Computed values

compound  symmetry  system  theory  result
scheelite-type RbReO4  -  -  DD-r2SCANH with spin-orbit coupling  DD-r2SCANH minimum direct gap minus fundamental gap 0.00 eV
cubic TiIrGa  F-43m, no. 216  -  DFT-r2SCAN  formation energy from the elements -0.62 eV per atom
tetragonal LiCdAs  P4/nmm, no. 129  -  r2SCAN with spin-orbit coupling  signed inversion gap at the r2SCAN level (positive if normal, negative if inverted) 0.42 eV
MoSeS  P63mc  -  DFT-r2SCAN  high-frequency dielectric constant ε∞ (r2SCAN) 13.17
tetragonal Cs4Te2Cl3  I4/mmm, no. 139  -  r2SCAN+rVV10  photon-energy span of the optically clear window above the lowest-lying plasmon mode 1.48 eV; bandwidth of hyperbolic dispersion 2.38 eV; chroma in the L*a*b* color space 36; perceptual lightness L* 81; CIELAB red–green component -10; colour coordinate b* 35
rhombohedral SrCu4P2  R-3m, no. 166  -  r2SCAN, from the optical spectrum  intraband plasma energy ħω_p 2.94 eV
tetragonal KPd2Si2  I4/mmm, no. 139  wavelength: 633, thickness: 10  DFT-PBE  chroma in the L*a*b* color space 13; solar absorptance of a flat surface 37 %; T_vis (10 nm film) 46 %; bandwidth of hyperbolic dispersion 0.00 eV
orthorhombic BeP2O6  Aea2, no. 41  -  r2SCAN+rVV10  calculated density 2.04 g/cm³; E_hull (compound itself excluded from the hull) 33 meV/atom; E_coh 5.62 eV per atom